First-principles data

1. rhombohedral Bi2Te3, Sb_Te defect, Wyckoff position 6c, coordinated by 3 Bi and 2 Te at 3.36 Å on average: r²SCAN+rVV10 distance between Sb and its nearest neighbor Te in the +1 charge state 2.85 angstrom, Sb off-site displacement, q = +1 0.57 angstrom